Sn3PdBa, thin (100)-oriented layer, about 10 Å thick, with gold in place of the outermost palladium by HSE06 (remark: doubtful) => density of electronic states g(E) within roughly 0.2 eV on either side of the Fermi level 0.240 states/eV per atom
Au3Ag2 (P4/m), neutral Au vacancy (next to 6 Ag and 6 Au), 30-atom cell by r²SCAN => density of electronic states g(E) within roughly 0.4 eV on either side of the Fermi level 0.255 states/eV per atom
RuNiCaGe2(1 0 0) surface (I-4m2, no. 119), thickness t = 8.0 Å by optB86b-vdW => work function Φ 4.3 eV
Rb2Se5 (C2/m, no. 12) by WC => polycrystalline transverse sound velocity 1.597 km/s, θD^el 169.6 K
Tl2PdF5 (P4/mmm, no. 123), neutral interstitial palladium, 32 atoms per supercell by r²SCAN => maximum host-atom displacement Δr_max 0.161 Å
Zn7MgO8 (C2, no. 5), neutral zinc vacancy (site 2 of 4), 32-atom simulation cell, with respect to the elemental phases by r²SCAN+D3(BJ)-ATM => formation energy 6.3 eV
PtNiPd4 (P1, no. 1) by r²SCAN => calculated bandgap energy 0.0 eV
CuBaSi (P2_13, no. 198) by HISS => calculated bandgap energy 0.0 eV
Zr5AgSn3 (P63/mcm), Au substituting for Ag, 1 in 4 by HSE06 (remark: doubtful: it includes the strain energy of another functional's geometry) => substitution energy E_sub -0.8 eV
Ge3Si2C(11-20) surface (P3m1, no. 156), thickness t = 9.3 Å by BEEF-vdW (remark: doubtful: the gap is so narrow that the bands may be crossed or inverted) => calculated bandgap energy 0.0 eV
Cs2BaHg2S4 (C2/m) by r²SCAN => heat of formation -1.2 eV atom⁻¹
Ni5Pt2Fe2 (C2/m, no. 12) by PBEsol+DMFT => long-time d-shell moment in the paramagnet (maximum over sites) 2.463 μ_B, maximum equal-time d-shell moment 2.728 μ_B
B2NP(1 0 0) surface (P-4m2, no. 115), thickness t = 7.2 Å by PBEsol => surface energy 1.5 J/m^2
Y3Ru2Zn (P4/mmm), (101) surface, 12.9 Å film by GAM => work function Φ 3.4 eV
Al3PtTa2(10-10) surface (P6_3/mmc, no. 194), thickness t = 13.4 Å by PBEsol => density of electronic states g(E) within roughly 0.2 eV on either side of the Fermi level 0.512 states/eV per atom
SnPt9Mn2 (P4/mmm, no. 123), neutral tin-on-manganese antisite, 24 atoms per supercell by r²SCAN => average outward displacement of the defect's nearest neighbors 0.029 Å, maximum host-atom displacement Δr_max 0.048 Å